formula  space group  method  result
MgPd4PtSb  P4/mmm, tetragonal  DFT (r2SCAN)  Sb 5p electron count per atom (filled states) 3.2; DOS-weighted average of E − E_F over occupied Sb 5p states -3.93 eV
Cs2ThMo3O12  Pnnm, orthorhombic  DFT (r2SCAN)  Mo 4d electron count per atom (filled states) 3.4; normalized first moment of the occupied Mo 4d projected density of states about the VBM -3.39 eV; O 2p electron count per atom (filled states) 4.7; normalized first moment of the occupied O 2p projected density of states about the VBM -1.73 eV